At the scalar-relativistic Hartree-Fock level, the isolated neutral Kr–Te diatomic system (lowest electronic state found, head-on collision, by centre-of-mass energy) (remark: not checked against measurements) shows a distance of closest approach at 1 eV of 2.838 Å, a distance of closest approach at 3 eV of 2.341 Å, a distance of closest approach at 10 eV of 1.885 Å, a distance of closest approach at 30 eV of 1.569 Å, a distance of closest approach at 100 eV of 1.233 Å and a distance of closest approach at 300 eV of 0.946 Å.
At the DFT (r2SCAN) level, chlorine trapped by the aluminum vacancy in Al2Au (space group Fm-3m, No. 225) (Cl next to 4 Au and 6 Al) shows a minimum Cl-Au distance of 2.75 Å, a minimum Cl-Al distance of 3.11 Å and a d(Cl–V_Al) with the vacancy at the nearest ideal Al site of 0.00 Å.
According to r²SCAN-D4/SMD//B3LYP-D4, the aqueous oxidation of the Si-Si bond of SiF-Si across the dimer of a nine-atom cage cut from Si(100) and capped with H (a cluster model of silicon) by H2O2 (3 further explicit waters, etchant at 1 mol/L, multistep oxidation) (remark: this method missed its lab check) has a reactant-complex free energy at 25 °C, referenced to the free reactants of 29.4 kJ mol⁻¹, a Gibbs energy of the addition intermediate at 25 °C measured from the isolated reactants of 47.8 kJ mol⁻¹, a G(TS2) − G(separated reactants) at 25 °C (TS2: Si–O formation, Si–Si and O–O cleavage, 2 H transfers) of 40.6 kJ mol⁻¹ and a ΔG of the product complex vs. separated reactants (25 °C) of -479.3 kJ mol⁻¹.
According to optB88-vdW on rev-vdW-DF2 geometries, an ordered monolayer of the phosphonic acid C18H39O3P (R-PO(OH)2 → RPO3* + H2, R = octadecyl) on bare Cu(100) surface (4.51 molecules per nm², 2 per cell) (remark: not checked against measurements) has an average reaction energy per adsorbate (uncoated surface and gas as reference, negative = favourable) of -3.19 eV.
At the HSE06 on r²SCAN geometries level, a Ga atom (bonded to 5 O; 2.55 Å from the defect) at interstitial H (charge +1; as a hydroxyl; nearest metals Ga at 2.4 Å, In at 2.4 Å, Ga at 2.6 Å, Ga at 2.6 Å and In at 2.8 Å) in amorphous In-Ga oxide (In:Ga = 2:1) (remark: such values missed their lab check; a learned potential made the glass; includes a lasting rearrangement of the glass) shows a ⁷¹Ga NMR quadrupolar coupling parameter C_Q of -25.1 MHz.
At the rev-vdW-DF2//r²SCAN+rVV10 level, the reaction Ru(C6H6)(chd) → C12H13Ru* + H* (by C-H scission; Ru(C6H6)(chd) = (benzene)(1,3-cyclohexadiene)ruthenium) on clean Mo(110) surface (1.12 nm² cell) (remark: not checked against measurements) shows a reaction energy to the adsorbed products relative to the separated reactants (annealed surface) of -4.77 eV.
At the r²SCAN + Boltzmann transport with a constant mean free path level, Cu2InLu2 (space group P4/mbm, No. 127) (r2SCAN structure) (remark: this method missed its lab check; so anisotropic that a polycrystal's value can lie far from the mean) shows a 295 K Hall concentration (unsigned, from the mean Hall coefficient) of 4.08 ×10²² cm⁻³ and a Hall mobility at 295 K divided by the mean free path in nm of 1.24 cm2/V·s.
At the rev-vdW-DF2//r²SCAN+rVV10 level, the reaction O-Hf(C5H5)(NMe2)2* + H2O → O-Hf(C5H5)(NMe2)(OH)* + HNMe2 (co-reactant's ligand exchange; following O-H* + HfCp(NMe2)3 → O-Hf(C5H5)(NMe2)2* + HNMe2; the grafted Hf is bonded to one O and one OH of the surface) on hydroxylated hexagonal La2O3(0001), with 10.0 OH per nm² (1.20 nm² cell) (remark: not checked against measurements; other bonds change too) shows an energy of the separated products relative to the separated reactants of -1.23 eV.
According to DFT (PBEsol), randomly located oxygen interstitial defects (O_i) in W (space group Im-3m, No. 229) (6.0 per 100 lattice sites) has a mass per unit volume of 19.1 g/cc and a (V − V_perfect)/V_perfect at equal number of lattice sites (uncertainty ≥ 0.5 pp) of 3.5 %.
At the CCSD(T)//ωB97X-D3(BJ) level, the gas-phase ion-pair process e⁻ + PH2(NCO) → PH2⁺ + NCO⁻ + e⁻ (remark: not checked against measurements) shows a thermochemical reaction threshold ΔE(0 K) of 9.75 eV.
According to r²SCAN+rVV10//rev-vdW-DF2, the reaction HCOOH* → HCO* + OH* on Ru(0001) precovered with 1.9 (Cp) per nm² (1.59 nm² cell) (remark: the same calculation in rev-vdW-DF2 missed its lab check on clean surfaces' barriers; any barrier to entering the layer is left out; a reactant or product has no intact minimum; the top lies below the separated reactants or products) has a transition-state energy referenced to the vapor-phase reactant of -0.97 eV.
At the HSE06 on r²SCAN geometries level, the (0001) I2 intrinsic stacking fault in AsGa (space group P63mc, No. 186) (repeated every 53 Å) (remark: a shift away from the gap comes only from the repetition; may be wrong, to judge by measurements) shows a computed band gap reduction of 0.002 eV, a valence band edge shift with respect to the perfect crystal of -0.009 eV and a ΔE_c relative to the perfect crystal (positive = higher in energy) of -0.011 eV.
According to ωB97M(2)//PBE0-D3(BJ), the gas-phase reaction Ga(NMe2)3 → Ga(NMe2)2 + NMe2 (remark: not checked against measurements) has an enthalpy of bond dissociation at 298 K of 317.2 kJ mol⁻¹.
According to r²SCAN on HSE06 geometries, phosphorus replacing oxygen in alpha-Al2O3 (charge 0, spin 1/2, about C2 symmetry, nucleus: P with 4 Al at 2.12 to 2.24 Å, part of the defect and with the most spin) (remark: the isotropic part lacks core polarization) has an isotropic component of the phosphorus-31 hyperfine tensor of 178 MHz and an axial hyperfine parameter b of phosphorus-31 (with A∥ = a + 2b) of 267 MHz.
At the scalar-relativistic r²SCAN level, the isolated neutral K–Zr diatomic system (lowest electronic state found, classical scattering by the repulsive part of the potential, Zr striking K at rest, by laboratory energy) (remark: not checked against measurements) shows a nuclear stopping cross section per target atom at a projectile energy of 333 eV of 599 eV Å², a nuclear stopping cross section per target atom at a projectile energy of 1000 eV of 1060 eV Å², a nuclear stopping cross section per target atom at a projectile energy of 3333 eV of 1770 eV Å² and a nuclear stopping cross section per target atom at a projectile energy of 10000 eV of 2550 eV Å².
According to PBEsol ΔSCF on r²SCAN+rVV10 geometries, a C atom (in C3H8AlO2; bonded to 3 H and C; one of 2 alike) of the adsorbed product of the step O-AlMe(OiPr)* + H2O → O-Al(OH)(OiPr)* + CH4 (earlier: AlMe2(OiPr) monomer binds at O-H and loses Me as CH4) on amorphous InGaZnO4 with 6.9 OH groups/nm² (coverage 0.86 per nm²) (remark: not checked against measurements; one small patch, and a learned potential made the glass; the surface is metastable, as it has a lower form; the product may have lower forms) has a C 1s binding energy shift relative to C bonded to 3 H and C in gas-phase AlMe2(OiPr) of -0.64 eV.
At the B2GP-PLYP-D3(BJ)//ωB97X-D3(BJ) level, the gas-phase dissociative electron attachment e⁻ + TiBr4 → TiBr3 + Br⁻ (remark: not checked against measurements) shows a thermochemical reaction threshold ΔE(0 K) of 0.31 eV.
At the harmonic transition-state theory on RPBE//rev-vdW-DF2 level, the reaction Ti(CH3CH(CH3)O)3(NH3)* → Ti(CH3CH(CH3)O)3(NH2)* + H* on N/Ti-terminated TiN(100) shows a log10 k_fwd (s⁻¹) at 200 °C of 6.5, a log10 k_fwd (s⁻¹) at 300 °C of 7.5, a log10 k_fwd (s⁻¹) at 400 °C of 8.2 and a common logarithm of the rate constant of the back reaction in s⁻¹ per site, at 300 °C and unit coverages of 1.3.
According to r²SCAN + a Boltzmann size-effect model, Al3Ru2 (space group I4/mmm, No. 139) ((001) top surface, current along [100], single crystal with fully diffuse surfaces) (remark: not checked against measurements; its bulk resistivity comes from a calculation that missed its lab check) has a thin-film resistivity at 295 K and 5 nm thickness of 11.2 uOhm cm, a thin-film resistivity at 295 K and 10 nm thickness of 8.80 uOhm cm and a thin-film resistivity at 295 K and 20 nm thickness of 7.50 uOhm cm.
According to DFT (r2SCAN), an interstitial silicon atom in hexagonal GeO2 (remark: the guest may have taken a host atom's site; this charge state isn't settled) has a Bader charge of the Si atom in charge state +4 of 3.32 e, a Bader charge of the Si atom in charge state +3 of 3.34 e and a Bader charge of the Si atom in charge state +2 of 3.33 e.
According to DFT (PBEsol), magnesium and tantalum co-doped zinc blende GaN, 25 at.% Mg and 12.5 at.% Ta on the cation sublattice (stress-free, one quasi-random Ga30Mg12Ta6N48 cell) (remark: not checked against measurements) has an a-axis length of 4.594 Å.
At the r²SCAN ΔSCF on HSE06 geometries level, a Si atom (bonded to 3 O at 1.62 to 1.66 Å and 1 Si at 2.55 Å; 1.4 Å from the defect's centre; 5.1 Å into the amorphous SiO2 from the interface) at an O vacancy (charge 0; 3.8 Å into the amorphous SiO2 from the interface) in a stack of SiO2/Si(111) interface (remark: atoms' shifts narrowly missed their lab check; one small model of the interface; the frozen core made Si's shifts 12% too large in test molecules; includes this model's interface dipole) shows a silicon 2p core-electron binding energy relative to its average inside the Si with the defect absent of 3.42 eV.
At the optB88-vdW//rev-vdW-DF2 level, the reaction Ir(acac)(CO)2* + O* → Ir(CH3C(O)CC(CH3)O)(CO)2* + OH* on Ir(211) (acac: acetylacetonate) (remark: the same calculation in rev-vdW-DF2 missed its lab check) shows a barrier height from the separately adsorbed reactants of 2.28 eV.
At the DFT (r2SCAN) level, strontium replacing hafnium in monoclinic HfO2 (space group P21/c, No. 14) (net spin 1 μB at charge +1 and 0 μB at charge 0, in a metastable form at charge 0) shows a ΔQ (+1/0) of 2.75 amu^½ Å and a largest atomic displacement between the +1 and 0 charge states of 0.30 Å.
At the ωB97X-D3(BJ) level, gaseous Hf(SMe)4 (name: tetrakis(methanethiolato)hafnium) shows a Hirshfeld atomic charge of Hf of 0.46 e and a Hirshfeld charge on each methanethiolato ligand of -0.11 e.
At the scalar-relativistic MP2 level, an isolated pair of neutral Zn and Tc atoms (lowest electronic state found, classical scattering by the repulsive part of the potential, by centre-of-mass energy) (remark: not checked against measurements) shows an elastic momentum-transfer cross section Q_m at 100 eV of 4.11 Å², an elastic momentum-transfer cross section Q_m at 300 eV of 2.56 Å², an elastic momentum-transfer cross section Q_m at 1000 eV of 1.41 Å² and an elastic momentum-transfer cross section Q_m at 3000 eV of 0.771 Å².
According to r²SCAN with spin–orbit coupling, Mo2Ni6P3 (space group Pmmn, No. 59) (r2SCAN structure, axes a < c < b) has a specific Sharvin conductance, (111) plane of 0.368 ×10¹⁵ S/m².
At the ωB97M-V//ωB97X-D3(BJ) level, the gas-phase dissociation InMe(OMe)2⁻ → In(OMe)2 + CH3⁻ (remark: not checked against measurements) shows a dissociation energy D_0 of 3.56 eV.
At the hybrid DFT (HSE06) level, interstitial hydrogen near the interface between amorphous HfO2 and the underlying amorphous InGa3Zn2O8 (3.3 Å into the amorphous InGa3Zn2O8 from interface 2, bonded to 1 O at charge +1, bonded to 1 O at charge -1) (remark: one site in one model; one charge is only metastable; the glass itself may hold the carrier; includes a wider rearrangement of the stack; the H stays a proton, with its electrons on the stack's own atoms; not converged with the cell's size; a charge may be bound only by the small cell; this method missed its lab check; includes rebonding) shows a vertical charge transition level above the VBM of amorphous InGa3Zn2O8 (charge -1 → 0) of 1.74 eV, a structural relaxation energy after vertical charging, q = -1 to q = 0 of 1.31 eV and a ΔQ (0/-1) of 6.4 amu^½ Å.
According to PBEsol (partly with r²SCAN force constants) + T-matrix and Boltzmann transport, interstitial F in wurtzite ZnO (space group P63mc) (charge -1, no free-carrier scattering, averaged over directions) (remark: the same calculation in r2SCAN missed its lab check on dopants that give free carriers; the defect's scattering is probably a little low) has a lattice contribution to the thermal conductivity at 300 K with 1 × 10¹⁷ defects per cm³ of 46.4 W m-1 K-1, a phonon heat conductivity for 1 × 10¹⁸ defects per cubic centimetre at 300 K of 46.2 W m-1 K-1, a κ_lat(300 K) at a defect concentration of 1×10¹⁹ cm⁻³ of 44.9 W m-1 K-1, a phonon thermal conductivity at 300 K and a defect density of 1 × 10²⁰ cm⁻³ of 36.2 W m-1 K-1 and a 300 K lattice thermal conductivity at a defect density of 1E21 cm-3 of 16.9 W m-1 K-1.
According to ωB97X-D3(BJ), gaseous SiH2Me2⁺ (doublet, cation of: dimethylsilane) has a centre-to-ligand Si–H distance of 1.473 Å, a shortest distance from the central silicon atom to a ligand carbon atom of 1.831 Å, a largest Si–C separation between centre and ligand of 2.243 Å, a C–Si–C interatomic angle of 103 degrees, a smallest C–Si–H bond angle of 96 degrees and a largest C–Si–H bond angle of 119 degrees.
At the DFT (r2SCAN) level, Al at the Ru(0001)/TiN(111) coincidence interface with Ti-terminated TiN (one solute atom per 1.01 nm², matched at 16:13 surface cells, rotated by 13.9°, TiN strained by 0.3% and 0.3%) (remark: not checked against measurements; an idealized interface, with no sites tried inside the TiN; the conductor would break within itself first) shows an E_seg^FS, solute from a bulk substitutional site in Ru to the TiN fracture surface (negative = binding) of 0.72 eV.